{"formula": "Y3Zr2N4", "sg": "P-3m1, No. 164", "case": "neutral nitrogen vacancy defect (v_N) (site 2 of 2), cell size N_atoms = 36", "xc": "hybrid DFT (HSE06)", "average DOS within approximately ±0.4 eV of the Fermi level [states/eV per atom]": 0.313}